crystal	system	theory	remark	net Bader charge of the lower V normalized to interface area [e/nm²]	net Bader charge of the upper Ir normalised to interface area [e/nm²]
the bcc V(110) / fcc Ir(111) junction	listed from the bottom up, matched at 15:14 surface cells, strained by up to 1.8%, close-packed rows parallel	r²SCAN	an idealized interface	7.5	-7.5